When trirutile cobalt(II) antimonate is calculated with a test of r2SCAN+U's magnetic order (no splitting calculated), the average altermagnetic spin splitting (HSE06) is 0.000 eV. When CaSbF7 (#84) is calculated with r2SCAN, the density is 2.54 g/cm³, the energy relative to the most stable decomposition products is 53 meV/atom and the atomization energy per atom is 4.22 eV/atom. We ran r2SCAN+rVV10 on CoPt3Se8 (#164) and found that its atomic volume is 19.9 A^3/atom. When RhSbO4 (#13) is calculated with r2SCAN, the total magnetic moment per atom is 0.00 Bohr magnetons per atom. We ran r2SCAN+D4 on P3O2Cl2F9 (#1) and found that its atomic volume is 16.6 A^3/atom. When MgH(BH4) (#22) is calculated with HSE06, the calculated lowest direct bandgap is 5.97 eV. We ran PBE on LiSr2AlO4 (#11) and found that its formation energy is -2.72 eV/atom. We ran HSE06 on Tl2YCuTe3 (#194) and found that its calculated lowest direct bandgap is 1.53 eV. Measurements on Cr2S3 (β, R-3) find an ordered moment of 1.72 μB (for Cr, 4.2 K, Cr I site). We ran r2SCAN on Cr2S3 (dichromium trisulfide) (#182) and found that its site magnetic moment (max.) is 2.64 μB, its magnetization is 0.00 T and its E(lowest non-FM order) − E(FM) is -94 meV per magnetic atom. We ran HSE06 on Lu(CN2)F (#47) and found that its atomic volume is 16.4 A^3/atom. We ran r2SCAN on NaCe(CO3)2 (#26) and found that its density is 4.00 g/cm³ and its atomization energy per atom is 6.02 eV/atom. We ran r2SCAN+rVV10 on Ta3Sb2O10F (#1) and found that its density is 6.78 g/cm³ and its atomization energy per atom is 6.32 eV/atom.